First-principles data

At the DFT (PBE) level, wurtzite CuI (P63mc) (remark: doubtful) shows a static relative permittivity of 8. In the lab, CuI (F-43m) shows a static permittivity of 6.5.
According to DFT (r2SCAN), Sr$_{2}$OF$_{2}$ (Cmmm) has an electron effective mass of 0.56 m_e.